Calculated properties

We ran optB88-vdW//r2SCAN+rVV10 on the reaction Mo(NtBu)2(NMe2)2 → Mo(NtBu)2(NMe2)* + NMe2* (Mo(NtBu)2(NMe2)2 = bis(tert-butylimido)bis(dimethylamido)molybdenum) on pristine Ru(0001) (1.57 nm² cell) (remark: not checked against measurements) and found that its reaction energy with the products still adsorbed, referenced to the separated reactants is -3.92 eV.